DFT results

Within DFT (r2SCAN), C6Na [Immm] is found to have a bulk modulus K of 120 GPa. Within hybrid DFT (HSE06), Ca2Ge7O16 [P-4b2] is found to have a computed smallest valence-to-conduction band separation at the same k-point of 5.11 eV, a computed E_g (with SOC) of 5.08 eV, a volumetric mass density of 4.65 g/cm^3 and a decomposition energy ΔE_d (compound minus competing phases) of -15 meV per atom. When it is measured, the optical gap is 5.5 eV (powder, diffuse reflectance). ordered Cd0.5Zn0.5Te [R3m] (temperature: 600, bands: hse06, carriers: holes, doping: 19) was studied in perturbation theory (r2SCAN), where its ε_∞ (AMSET input) equals 7.8. Within r2SCAN+U, SrLaNbVO6 [Pc] is found to have a bulk modulus K of 155 GPa. Within r2SCAN+rVV10, As2S2Te [P21] is found to have a bulk modulus K of 19 GPa. The (40-41) surface of Li2CN2 [R-3] was studied in DFT (r2SCAN) (remark: perhaps lowered by a distortion), where its E_surf equals 0.42 J m-2. CTeY2 [R-3m] was studied in r2SCAN+rVV10, where its formation energy per atom equals -1.11 eV atom⁻¹. Within DFT (r2SCAN), the B4NiSm(111) surface [Cmmm] (another cut, no spin) is found to have an E_surf of 1.84 J m-2. Within perturbation theory (r2SCAN), Ga6LiSi [Cmc21] is found to have an ε_∞ (AMSET input) of 18.4. Within DFT (r2SCAN), normal spinel Al2MgO4 is found to have a r2SCAN-calculated ε_inf of 2.90. In experiments on it, the electronic permittivity is 3 (square of refractive index). Ag2AuTe6Y3 [P31m] (temperature: 900, bands: hse06, carriers: holes, doping: 19) was studied in AMSET without the carriers' screening of phonons (r2SCAN's bands fitted to HSE06's, with spin-orbit coupling), where its AMSET hole drift mobility at T = 900 K equals 15 cm²/Vs, its hole mobility μ_h at 900 K along the second-highest-mobility axis (AMSET) equals 13 cm²/Vs, its relative contribution of polar optical phonons to hole scattering in the pure crystal at 900 K equals 96 %, its intrinsic hole–polar-phonon scattering rate at 900 K equals 214.4 per ps, its hole mobility at p = 10¹⁹ cm⁻³ and 900 K (AMSET) equals 15 cm²/Vs and its electrical conductivity σ computed with AMSET for 10¹⁹ cm⁻³ hole doping at 900 K equals 23 S/cm. CuGdO2 [R-3m] was studied in DFT (r2SCAN), where its bulk modulus K equals 123 GPa. Within G0W0@r2SCAN (with r2SCAN's spin-orbit coupling added), Ge3O8Ti [Cmmm] is found to have a computed spin-orbit-corrected G0W0 minimum direct gap of 4.33 eV and a computed G₀W₀+SOC gap difference E_g(direct) − E_g(fundamental) of 0.22 eV. TaS [R-3m] was studied in DFT (r2SCAN), where its formation energy per atom equals -0.93 eV atom⁻¹. B6C2ScTi4 [R-3m] was studied in DFT (r2SCAN), where its bulk modulus K equals 241 GPa. AlLiN4W2 [P-3m1] was studied in hybrid DFT (HSE06), where its computed smallest valence-to-conduction band separation at the same k-point equals 1.36 eV and its computed E_g (with SOC) equals 0.94 eV. Within DFT (r2SCAN), the CdGe2Se2(01-11) surface [P-3m1] is found to have an electron work function of 5.04 eV. SnTe4Y2 [R-3m] was studied in r2SCAN+rVV10, where its computed smallest valence-to-conduction band separation at the same k-point equals 1.26 eV. Cu2O12Ta2Ti2Zn [Pnnn] was studied in r2SCAN+U, where its minimum optical phonon frequency at q = 0 equals -38 1/cm. Within DFT (r2SCAN), Au2SnTh [P63/mmc] is found to have a bulk modulus K of 110 GPa. Within r2SCAN+U, B2NiO6Zr [R-3] is found to have a volumetric mass density of 4.55 g/cm^3 and a decomposition energy ΔE_d (compound minus competing phases) of 13 meV per atom. The (120) surface of CdGeO3 perovskite [Pnma] was studied in DFT (r2SCAN), where its E_surf equals 0.91 J m-2. Within Boltzmann equation in r2SCAN, Cu2ZnSiTe4 [I-4] (temperature: 300) is found to have a r2SCAN BTE lattice thermal conductivity at room temperature, averaged over x, y and z of 7.79 W/(m K), a lowest principal lattice thermal conductivity at room temperature from the phonon Boltzmann equation with r2SCAN force constants of 7.74 W/(m K), a ratio of largest to smallest principal lattice thermal conductivity at room temperature from the phonon Boltzmann equation at the r²SCAN level of 1.01, a mean ratio of phonon line width to phonon frequency at room temperature (DFT-BTE, r2SCAN) of 1.14 % and a wave-like tunneling fraction of the lattice thermal conductivity at room temperature from the Boltzmann transport equation with r2SCAN of 1.03 %. Within DFT-PBEsol, Sc2CrC3 [P63/mmc] (remark: the magnetic order is undecided) is found to have a largest atom-resolved magnetic moment of 0.56 μB, a saturation magnetization of 0.00 T, an abs((N_↑ − N_↓)/(N_↑ + N_↓)) at E_F of 0.00 % and a FM stabilisation energy against the most favourable competing order of -3 meV per magnetic atom. Within DFT (r2SCAN), wurtzite BeTe is found to have a hydrostatic piezoelectric coefficient d_h of 0.5 pC/N, a lowest principal piezoelectric d coefficient (E ∥ polar axis) of -1.3 pC/N, a max. piezoelectric shear coefficient d_shear of 3.9 pC/N, a max. thickness-shear k² of 1.0 % and a figure of merit for sensing in a substrate-clamped film of 2.9 GV/m. Within DFT (r2SCAN), BNV2 [Cmcm] is found to have a volumetric mass density of 5.98 g/cm^3, a decomposition energy ΔE_d (compound minus competing phases) of 41 meV per atom, an atomization energy per atom of 6.18 eV atom⁻¹ and a DOS at the Fermi level of 0.43 per eV per atom. Within DFT (r2SCAN), the GaLi2Pd(100) surface [F-43m] is found to have an E_surf of 1.03 J m-2. CrO2 [Pbcn] was studied in r2SCAN+U, where its modulus of elasticity in shear equals 123 GPa and its elastic modulus equals 314 GPa. The (001) surface of Ba2ZnSe3 [Pnma] was studied in r2SCAN+rVV10, where its E_surf equals 0.56 J m-2. Within DFT (r2SCAN), the AlBN2(101) surface [I-42d] is found to have an E_surf of 2.54 J m-2. the O6PbRa2Ti(111) surface [Fm-3m] was studied in DFT (r2SCAN) (remark: may be polar), where its E_surf equals 1.29 J m-2. GaIn2S4 [Fd-3m] (spin-orbit: if heavy) was studied in DFT (r2SCAN), where its Allen-Dynes logarithmic average frequency ω_ln (r2SCAN, any SOC correction included) equals 14.9 meV, its defect-free London length λ_L calculated with r2SCAN, including the spin-orbit correction if any equals 67 nm, its intrinsic coherence length ξ_0 (r²SCAN, SOC-corrected where applicable) equals 120 nm, its relative spread of the superconducting gap over the Fermi surface (r2SCAN, with any SOC correction) equals 27 % and its r2SCAN λ⟨ω²⟩ with spin-orbit correction where applied equals 321 meV².